* Ga$_3$AlIn$_2$P$_4$As$_2$ (C2): optB88-vdW (remark: doubtful: it includes the strain energy of another functional's geometry) formation energy referenced to the Imm2 phases of InAl$_2$P$_2$As and InGa$_2$P$_2$As -2.150 meV/atom
* GaAl$_3$In$_2$P$_4$As$_2$ (C2): optB88-vdW (remark: doubtful: it includes the strain energy of another functional's geometry) formation energy referenced to the Imm2 phases of InAl$_2$P$_2$As and InGa$_2$P$_2$As 4.337 meV/atom